Calculated properties

Task: estimate the PW91 result for Sn$_4$Cu$_3$Pt (No. 10) ((010) plane strained biaxially by +2%).
Answer: electronic density of states near the Fermi level (within about 0.2 eV) 0.366 states/eV per atom

Q: What does DFT (r2SCAN) give for C$_3$Si$_7$ (No. 119)?
A: The mass per unit volume is 2.627 g/cc, the average nearest-neighbor distance ⟨d$_{NN}$⟩ is 2.090 Å, the lattice parameter along the a axis is 3.419 Å, the c is 25.15 Å and the mean distance d$_{avg}$ of the 4 nearest atoms from the C site is 1.921 Å.